DFT results

According to r2SCAN, Pt at the fcc Cu Σ5 (210)[001] symmetric tilt GB (one solute per 0.86 nm² of boundary area) (remark: this method missed its lab check) has a solute binding energy at the most stable site relative to a substitutional site in bulk Cu, negative if bound of -0.35 eV.